First-principles data

RuNbO₄ [Cmmm], +2.4% biaxial strain in the (100) plane
functional: GGA-PBE
density of states within about 0.2 eV of the Fermi energy: 0.621 states/eV per atom
maximum site-projected spin moment: 0.001 μB

VTaNbO₆ [C2/m]
functional: GGA-PBEsol
V/N: 11.2 Å^3/atom

TiSi3O8 [R-3m], -0.75% biaxial strain in the (11-20) plane
functional: DFT-LDA
remark: doubtful
electron band mass: 3.71 mₑ

InSbSe₃, two-dimensional (2D) nanosheet, on the lattice of BiSbSe3
functional: GGA-PBEsol
mean nearest-neighbour (NN) spacing: 2.770 Å
height difference Δz between the highest and lowest atoms: 6.403 Å
mean distance d_avg of the 6 nearest atoms from the In site: 2.806 Å

MgPtO2 [R-3m], +3% uniaxial strain along [11-20]
functional: SevenNet-0 (machine-learned potential)
V/N: 11.8 Å^3/atom

Nb4MnC2S4 [P2/m], +3% uniaxial strain along [100]
functional: WC
density of states within about 0.4 eV of the Fermi energy: 0.460 states/eV per atom
spin polarization near the Fermi level: -11.24 %
maximum site-projected spin moment: 1.952 μB

ordered W₀.₅Mo₀.₅STe [P6̄m2]
functional: DFT-LDA
V/N: 20.3 Å^3/atom

Nb₂TiVO₈ [Cm], +1.5% uniaxial strain along [010]
functional: GGA-PBEsol
computed bandgap: 0.00 eV

HfSSe [P3m1]
functional: PBE+D3(BJ)
B0: 38 GPa

Ba₃ZrHf₂O₉ [P4/mmm]
functional: GGA-PBEsol
remark: doubtful
E_f: -3.41 eV per atom

TiMoN [I4̄m2], +2% uniaxial strain along [001]
functional: r²SCAN
computed bandgap: 0.00 eV

YAlN₂ [I4₁/amd]
functional: GGA-PBE
length of lattice vector a: 4.738 Å
unit-cell edge length c: 8.581 Å
crystallographic density Dx: 4.963 g/cm3
mean nearest-neighbour (NN) spacing: 2.046 Å